First-principles data

| formula | space group | case | functional | result |
|---|---|---|---|---|
| Ni2AuSe3 | P-3m1 | Pt replacing Ni (6-fold site), substitution level 1/12 | PBEsol+DMFT | maximum PM-phase persistent d-shell moment 0.082 μ_B; largest instantaneous d-electron local moment 1.076 μ_B |
| BaCu2Te2 | Pnma | (010) facet, 6.6 Å slab | HSE | E_vac − E_CBM 2.6 eV |
| Ta2Rh2In | - | (001) thin film, slab thickness of about 8 Å, indexed in the ordered cell, Ta atoms nearest the surface replaced with V | PBEsol+SOC | E_vac − EF 3.9 eV |
| NbSiC2 | Pmn21 | (100) facet, 7.9 Å slab | PET-OMat-S (machine-learned potential) | specific surface energy 1.9 J/m2 |